Calculated properties

Within r2SCAN+rVV10, the reaction Ge-Se + NH3 → Ge-NH2 + H-Se of one molecule with one Ge-Se bond in GeSe2 (amorphous) (one site picked for a low TS, d(Ge–Se) = 2.4 Å, CN(attacked Ge) = 4 Se, CN(leaving Se) = 2 Ge, θ(Ge–Se–Ge) = 79°, pre-reactive complex) (remark: a learned potential made the glass) is found to have a Ge–Se distance (attacked atom to leaving atom) of 2.42 Å, a distance of the molecule's nitrogen atom from the attacked germanium atom of 2.27 Å, a distance d(N–H) between the molecule's N and the H being transferred of 1.02 Å and a Se(leaving)–H(transferred) distance of 3.08 Å.
Within r2SCAN+rVV10, the reaction Ge-Se + CH3OH → Ge-OCH3 + H-Se of one molecule with one Ge-Se bond in GeSe (amorphous) (at one 2.41 Å bond picked for a low transition state and for a low product, with the attacked Ge bonded to 1 Se and 3 Ge, and the leaving Se to 2 Ge at an angle of 113° to the bond, in the product) (remark: a learned potential made the glass; the attacked bond doesn't fully break) is found to have a Ge–Se distance (attacked atom to leaving atom) of 2.61 Å, a distance of the molecule's oxygen atom from the attacked germanium atom of 1.82 Å, a distance d(O–H) between the molecule's O and the H being transferred of 3.02 Å and a Se(leaving)–H(transferred) distance of 1.49 Å.